With r²SCAN, we obtain for H at an interstitial site in C-type Y2O3 (charge -1, atom: O with 4 Y at 2.21 to 2.29 Å, 2.5 Å from the defect) a ground-state partial charge on oxygen from Bader analysis of -1.45 e and a change in O Bader charge relative to the perfect crystal of 0.02 e.